[r2SCAN] 211 MAX phase Nb2AlC, tin-on-aluminum substitution (Sn_Al), site fraction 1/8: density of states within about 0.4 eV of the Fermi energy = 0.351 states/eV per atom
[HISS] LaAu10Ag2 in P-1, lead-on-silver substitution (Pb_Ag), site fraction 1/4: density of states within about 0.4 eV of the Fermi energy = 0.275 states/eV per atom
[LDA] Ba2Zn3In2 in C2/m, neutral Zn vacancy (6-fold site), 28-atom cell: density of states within about 0.4 eV of the Fermi energy = 0.688 states/eV per atom
[HSE06+D3(BJ)] ordered SnS0.5Se1.5 in P3m1: calculated largest gap near E_F = 1.281 eV, calculated energy of the lowest unoccupied state relative to the highest occupied state = 1.281 eV